First-principles data

CCHCHC(a) → CHCHC(a) + C(a) on the ruthenium (0001) surface by rev-vdW-DF2 -> C–C separation in the transition state of the bond undergoing scission 2.00 Å, imaginary frequency of the transition state (magnitude, rigid slab) 451 cm⁻¹, transition-state net Bader charge of the adsorbate -1.14 e, zero-point energy contribution to the forward activation barrier -0.06 eV
B-doped wurtzite GaN with B on 16.7% of cation sites, (0001) epitaxial film, 0% biaxial strain, alloy modeled by one Ga<sub>40</sub>B<sub>8</sub>N<sub>48</sub> SQS by PBEsol (remark: the same calculation in r2SCAN+rVV10 missed its lab check) -> basal-plane high-frequency permittivity ε<sub>∞</sub>,11, 3 ∥ c 5.77, extraordinary component of the high-frequency dielectric tensor, E ∥ c 6.06
reaction Ta(N(CH3)2)5(NH)* → Ta(N(CH3)2)5* + NH* on N-terminated ε-TaN(10-11) by optB88-vdW//rev-vdW-DF2 (remark: this method puts whole depositions too far uphill) -> reaction energy relative to isolated adsorbed species, without coadsorbate interactions -0.68 eV
wurtzite ZnO, point defect Sb<sub>Zn</sub>, global-minimum configuration found for each charge state by HSE06 (remark: not checked against measurements) -> lowest diagonal component of the elastic dipole tensor in its principal axes, for charge state +3 and a Fermi level at the valence band edge (positive if it swells the crystal) 12.9 eV, P<sub>2</sub> (principal elastic dipole components ordered P<sub>1</sub> ≤ P<sub>2</sub> ≤ P<sub>3</sub>, positive = expansive), q = +3, E<sub>F</sub> = E<sub>VBM</sub> 20.7 eV, elastic dipole tensor, max. principal value (q = +3, E<sub>F</sub> at VBM, > 0 for expansion) 20.7 eV
Mg-doped wurtzite BeO with Mg on 8.33% of cation sites, 0 GPa, Be<sub>44</sub>Mg<sub>4</sub>O<sub>48</sub> quasirandom supercell, single configuration, one polar domain by r²SCAN+rVV10 -> e33 (clamped-ion) -0.52 C/m2, internal-relaxation part of the piezoelectric stress coefficient e33 1.25 C/m2, frozen-ion elastic constant C33 486 GPa
sinoite (Si<sub>2</sub>N<sub>2</sub>O), V<sub>N</sub>–V<sub>Si</sub> pair, charge 0, spin 1/2, about C1 symmetry, nucleus: Si with 1 O at 1.63 Å and 3 N at 1.72 to 1.73 Å, 1.72 Å from the atom with the most spin, mean of 2 alike by HSE06 (remark: the isotropic part lacks core polarization) -> ²⁹Si isotropic hyperfine coupling constant 31.2 MHz, anisotropic ²⁹Si hyperfine constant b (A∥ = a + 2b) -0.66 MHz
a-Al<sub>2</sub>O<sub>3</sub> (7.2 OH/nm²), reaction O-H* + Mo(MeCp)(CO)2(NO) → O-Mo(CO)2(NO)* + MeCpH (Mo(MeCp)(CO)2(NO) = dicarbonyl(methylcyclopentadienyl)(nitrosyl)molybdenum) at a full inhibitor layer of aniline (bound by aniline + OH* → C6H6N* + H2O; 4.5 per nm²), 1.11 nm² supercell, gas pressure 10 Pa by transition-state theory on HSE06-D3(BJ)//r²SCAN+rVV10 (remark: not checked against measurements; from a constrained structure, not a true saddle; one patch of a glass that a learned potential made; the final products' energy is unknown; the slab has a lower form; with estimated vibrations) -> common logarithm of the net per-site reaction rate in s⁻¹ at 150 °C, competition from other reactions ignored -87.1, common logarithm of the net per-site reaction rate in s⁻¹ at 250 °C, competition from other reactions ignored -70.9, common logarithm of the net per-site reaction rate in s⁻¹ at 350 °C, competition from other reactions ignored -59.9
a-InGaZnO (In:Ga:Zn = 10:1:1), O atom (bonded to 2 In, 1 Ga and 1 Zn at 1.91 to 2.30 Å), pristine, quenched model 3 by HSE06 on r²SCAN geometries (remark: such values missed their lab check; a learned potential made the glass) -> ¹⁷O quadrupolar coupling constant C_Q 3.97 MHz